First-principles data

gas-phase dissociative ionization e⁻ + TaF5(PMe3) → TaF4(PMe3)⁺ + F + 2 e⁻ by B2GP-PLYP-D3(BJ)//ωB97X-D3(BJ) (remark: not checked against measurements) → thermochemical reaction threshold ΔE(0 K) 12.24 eV
amorphous SiO2 with 4.1 OH/nm², reaction O-H* + RuCp2 → O-Ru(C5H5)* + CpH (RuCp2 = bis(cyclopentadienyl)ruthenium) at a full inhibitor layer of butylphosphonic acid (bound by BuPO3H2 + OH* → PC4H10O3* + H2O; 3.4 per nm²), less one molecule per cell,, 1.45 nm² surface unit cell, gas-phase pressure of 10 Pa by transition-state theory on rev-vdW-DF2//r2SCAN+rVV10 (remark: not checked against measurements; an unconfirmed saddle; one patch of a glass that a learned potential made; the separated products may be too high; the slab has a lower form; with estimated vibrations) → base-10 logarithm of the per-site net rate in s⁻¹ at 150 °C, assuming no competing reactions -19.4, base-10 logarithm of the per-site net rate in s⁻¹ at 250 °C, assuming no competing reactions -15.6, base-10 logarithm of the per-site net rate in s⁻¹ at 350 °C, assuming no competing reactions -13.2
amorphous InGaZnO4 (quenching rate = 270 K/ps) containing one interstitial O2 molecule, site beside a cavity, triplet O2 when q = 0, no metal–O bond at either end, n-type limit with EF at the CBM, vs. O2 gas by DD-PBE0 (remark: a learned potential made the glass; not checked against measurements, and a related check on crystals missed; without dispersion; one site in one model; includes a lasting rearrangement of the glass) → formation energy in charge state -1 -0.19 eV, formation energy in charge state -2 -0.98 eV
amorphous HfO2 with 6.7 OH groups/nm², surface Hf atom (bonded to 6 O, and to N of the adsorbate; 1.4 Å below the adsorbate-free surface's top heavy atom) beside intact adsorbed HfCp(NMe2)3, at a coverage of 0.84/nm² by r2SCAN ΔSCF on r2SCAN+rVV10 geometries (remark: its lab check passed, but had no case like this; one small patch, and a learned potential made the glass; its calibration, in a metal, may not carry over; at best metastable, as a reacted form is lower; a bond of the surface opens; less sure for a transition metal in a compound) → Hf 4f7/2 BE (vs. E_vac of the adsorbate-free surface, one-point calibration to experiment) 21.03 eV
the reaction PF2* → PF* + F* on Si-terminated IrSi(011) (axes b < a < c) by RPBE//rev-vdW-DF2 (remark: not checked against measurements) → ΔrE for separately adsorbed species -0.95 eV
3-atom Ni cluster on clean beta-phase Mo2N(001), most stable isomer lying flat on the surface by PBEsol → closest Ni···Ni contact within the cluster 2.44 Å, d_min(N_surf) 1.79 Å, Q_Bader of the cluster -0.79 e, net Hirshfeld spin moment of the cluster 0.0 μ_B, cluster/support interaction energy with the isolated cluster kept at its adsorbed geometry (positive for attraction) 10.32 eV
gas-phase reaction AlH3(NH2Me) → AlH3 + MeNH2 by r2SCAN-D4//PBE0-D3(BJ) (remark: this method missed its lab check) → BDE_298 134.1 kJ/mol
titanium disilicide [Fddd], hop of a host Si atom into an adjacent Si vacancy, jump vector 0a + 0.32b + 0c, length 2.67 Å, where a is the shortest and c the longest cell edge by RPBE (remark: not checked against measurements) → activation barrier for the jump 0.28 eV
surface-bound N(CH3)3 on the (111) facet of rhodium, supercell area of 1.01 nm² by rev-vdW-DF2 → average binding energy per adsorbate at 1.0 per nm², with negative meaning bound -1.33 eV, average binding energy per adsorbate at 2.0 per nm², with negative meaning bound -1.13 eV, average binding energy per adsorbate at 3.0 per nm², with negative meaning bound -0.96 eV
isolated Fe atom on defective free-standing ML 1T-SnS2 (one V_S, upper S sublayer), at the global minimum of the potential energy surface by r2SCAN+rVV10 → Δz from the sheet mid-plane (positive upward) -0.90 Å, Bader effective charge of Fe, positive for electron loss 0.55 e, Hirshfeld atomic spin moment, Fe 2.04 μ_B, total spin magnetic moment 2 μ_B, minimum Fe–S separation 2.26 Å, minimum Fe–Sn separation 2.49 Å
platinum monosilicide [Pnma], isolated [010] wire in vacuum, 0.57 nm in diameter,, Pt3Si3 per period, 6 atoms in total by r²SCAN → N_broken/N_bulk for bonds no longer than 2.9 Å in the ideal cut 42 %, fraction of atoms with CN < CN_bulk in the ideal bulk-truncated structure 100 %
reaction Zn(C2H5)(hfac)* → Zn(hfac)* + C2H5* on Ir(111), hfac: hexafluoroacetylacetonate by r2SCAN+rVV10//rev-vdW-DF2 (remark: this method puts whole depositions too far uphill) → ΔrE for separately adsorbed species -0.21 eV
CHF3 adsorbate on TiN(111) with a mixed O/O-H termination (2:1) that completely fills the next-layer N sites, not dissociated, surface concentration 1.08E14 cm-2 by r2SCAN+rVV10 (remark: not checked against measurements; an idealized termination) → energy of adsorption, negative when adsorption is favorable -0.39 eV
Ru(0001) with 6.0 Cl per nm² on its terrace, etch step *RuCl + *Cl → RuCl2(g) (the Ru is an adatom, and takes Cl from the terrace), 1.01 nm² cell by rev-vdW-DF2//r2SCAN+rVV10 (remark: not checked against measurements; its electronic state is in doubt; the open-shell product is less sure) → overall activation energy with desorption included, taken as the largest climb from any state to a later one 4.35 eV
reaction Pd(PF3)(g) → Pd(g) + PF3(g) by r2SCAN-D4//ωB97X-D3(BJ) (remark: not checked against measurements) → BDE at 0 K 2.44 eV
Si(100)-(2×1)-H with singly H-terminated dimer atoms, reaction Si-H* + MoO2Cl2 → Si-Cl* + MoHO2Cl (ligand's swap with surface hydrogen), 1.18 nm² supercell by r2SCAN+rVV10 → Si-Cl bond length of the newly formed bond in the product 2.08 Å
β-Si3N4 [P63/m], N on Si's site, net spin 1 μB at charge 0 and 0 μB at charge -1, in a metastable form at charge -1 by HISS (remark: such values missed their lab check) → FWHM at 0 K of the luminescence from electron capture by a centre of charge 0 0.57 eV, PL FWHM (0 K, hole capture, initial charge -1) 0.56 eV
one Ni atom on a free-standing GaSe monolayer missing one Se atom from its upper face, at the global minimum of the potential energy surface by r2SCAN+rVV10 → Δz from the sheet mid-plane (positive upward) 0.53 Å, Bader effective charge of Ni, positive for electron loss -0.53 e, Hirshfeld atomic spin moment, Ni 0.00 μ_B, total spin magnetic moment 0 μ_B, minimum Ni–Ga separation 2.24 Å
indium-doped wurtzite GaN (8.33% of cation sites), cell and ions relaxed to zero stress, single Ga44In4N48 SQS cell by r2SCAN+rVV10 → unit-cell volume per cation site 23.23 Å^3, axial ratio c/a 1.627, u_avg (wurtzite internal parameter) 0.3770
the reactant complex of the gas-phase addition WO2Cl2 + NH3 → WO(NH2)(OH)Cl2, singlet by ωB97M-V//ωB97X-D3(BJ) (remark: not checked against measurements) → ΔH_298 with respect to the isolated reactants -81.7 kJ/mol
SiCl4(ads) on bare monoclinic-phase ZrO2(-111), not dissociated, surface concentration 0.75E14 cm-2 by r2SCAN+rVV10 (remark: at best metastable, as a reacted form is lower in r2SCAN+rVV10) → length of the shortest adsorbate-to-surface Cl-Zr bond 2.68 Å, length of the shortest adsorbate-to-surface Si-O bond 1.68 Å, largest Si-Cl bond length change upon adsorption 0.185 Å
(10-14) CoCl2, reaction Co* + Cl* + H2(g) → CoH* + HCl(g) at a top Co atom (originally bonded to 5 Cl), 1.49 nm² supercell by ωB97M-V//r2SCAN+rVV10 (remark: not checked against measurements; another spin state is close in energy) → reaction energy of the ligand uptake step 1.84 eV
a single W adatom on diamond(111), with one H on each top C atom by transition-state theory on PBEsol (remark: the same calculation in r2SCAN+rVV10 missed its lab check on barriers; a lower site between the capping atoms may have been missed; the prefactor is assumed, and may be tenfold off; only a scale, as the barrier is under 3 kT) → Γ_hop per path in the easiest direction at 25 °C 4.6e+12 s⁻¹, Γ_hop per path in the easiest direction at 100 °C 6.1e+12 s⁻¹, Γ_hop per path in the easiest direction at 250 °C 9.1e+12 s⁻¹, Γ_hop per path in the easiest direction at 400 °C 1.2e+13 s⁻¹
Ga/F co-doped o-Hf0.5Zr0.5O2 (nonpolar Pbcn, Ga on 3.12% of cation sites, F on 1.56% of anion sites), cell and ions relaxed to zero stress, single Zr16Hf15GaO63F SQS cell by r2SCAN+rVV10 (remark: not checked against measurements) → calculated band-gap energy (counting any defect levels) 5.0 eV
bond scission of adsorbed CH3N(CH3)CH2CHN(CH3)CH3 that gives CH3N(CH3)CHCHN(CH3)CH3* and H* on cobalt (0001) by harmonic transition-state theory on r2SCAN+rVV10//rev-vdW-DF2 (remark: the same calculation in rev-vdW-DF2 missed its lab check on barriers) → log10(kf/s⁻¹) at 200 °C 8.9, log10(kf/s⁻¹) at 300 °C 9.6, log10(kf/s⁻¹) at 400 °C 10.1, log10(k_rev/s⁻¹) at 300 °C, per site at unit coverages 6.5
the aqueous cleavage of the Si-O bond of Si(NH2)3-OSiH3 (a cluster model of silicon oxynitride) by water, 3 further explicit waters, in pure water, an alternative to the lowest path found, associative path by DLPNO-CCSD(T)/CBS//B3LYP-D4 plus ωB97M-V/SMD solvation (remark: this method missed its lab check) → ΔG‡ at 25 °C (maximum rise in G from the reactants or any prior minimum) 89.2 kJ/mol
Cr in place of Ga at the 180° domain wall on (10-10) in wurtzite GaN, the zigzag inversion boundary IDB*, charge 0, one defect per 99 Å² of wall, wall moving held flat by LDA on r2SCAN+rVV10 geometries (remark: not checked against measurements; one structure has almost no gap) → Eb (wall step through the defect, easier direction) 3.037 eV, energy barrier for the domain wall to step through the defect in the harder direction 3.284 eV, overall DW propagation barrier across the defect site (easier direction) 3.744 eV, overall barrier to wall passage through the defect, higher-barrier direction 3.751 eV
hexagonal lanthanum(III) oxide, hydrogen interstitial defect (H_i), charge 0, spin 1/2, about D3d symmetry, nucleus: La with 7 O at 2.35 to 2.75 Å, 4.81 Å from the atom with the most spin, mean of 6 alike by PBEsol on HSE06 geometries (remark: this charge is never the stable one) → Voronoi spin population of the atom 0.005 electrons
amorphous ternary oxide containing gallium and zinc in a mole ratio of 5 to 1, O atom (bonded to 3 Ga; 2.82 Å from the defect) at an O vacancy holding one H (charge -1; as H on metal; the missing O was bonded to 2 Ga and 2 Zn; nearest metals Ga at 1.4 Å, Ga at 1.7 Å, Ga at 2.1 Å, Ga at 3.0 Å and Ga at 3.6 Å) by HSE06 on r2SCAN geometries (remark: such values missed their lab check; a learned potential made the glass; metals trap two of the electrons, and in HSE06 such forms are almost never as stable as charge +1) → C_Q (e²qQ/h) of ¹⁷O 6.60 MHz
bare W(110) surface, reaction MoO2Cl2 → MoOCl2* + O* at a full inhibitor layer of acetic acid (bound by AcOH → C2H3O2* + ½ H2; 7.4 per nm²), 1.48 nm² surface unit cell, gas-phase pressure of 10 Pa by transition-state theory on rev-vdW-DF2//r2SCAN+rVV10 (remark: not checked against measurements; from a constrained structure, not a true saddle; the adsorbed precursor is ionized, so this holds only at about one per cell; the inhibitors move aside, over an unknown barrier; the product can fall back, so it assumes a further step that takes 1 s; the top may be a constrained point on the way into the layer; with estimated vibrations) → base-10 logarithm of the per-site net rate in s⁻¹ at 250 °C, assuming no competing reactions -24.3, base-10 logarithm of the per-site net rate in s⁻¹ at 400 °C, assuming no competing reactions -22.1, base-10 logarithm of the per-site net rate in s⁻¹ at 550 °C, assuming no competing reactions -20.6
water-solvated [ReO2(O2)(OH)(H2O)] complex, roughly octahedral, singlet, ligand bound by 2 O; ligand, in any protonation state: peroxide by ωB97M-V/SMD//B3LYP-D4 with 12 explicit outer waters (remark: a species may have a lower form; a species often fell apart among outer waters) → summed IAO partial charge of the outer waters 0.21 e
H_O in an amorphous-HfO2 stack between TaN(001) electrodes carrying 4.8×10¹⁴ additional O per cm², distance to the outermost electrode plane 1.9 Å, interface 1, neighbours: 2 Hf, 1 Ta, sheet density 8.0×10¹³ cm⁻² by LAK (remark: one site in one model; the defect moves or rebonds away from this site; only its sign was checked against measurements) → Δφbn (positive if EWF rises) 0.08 eV